DFT results

According to MACE-MPA-0 (machine-learned potential), Zn6La2SiGe in Amm2 has a formation energy from the elements of -0.47 eV atom⁻¹.
At the r2SCAN level, Ge-site B (B_Ge) in copper germanium telluride (Cu2GeTe3) in Cm (substituted fraction x = 1/5) shows a substitutional energy of 0.94 eV.